First-principles data

r²SCAN+U run on colquiriite-type LiCaNiF6 finished: mean Bader atomic volume of lithium = 2.9 Å3, mean Bader atomic volume of calcium = 12.0 Å3, mean Bader atomic volume of nickel = 7.0 Å3, mean Bader atomic volume of fluorine = 14.5 Å3
r2SCAN run on Pd6CuTe (space group #12) finished: mean Bader atomic volume of palladium = 15.5 Å3, mean Bader atomic volume of copper = 11.7 Å3, mean Bader atomic volume of tellurium = 18.2 Å3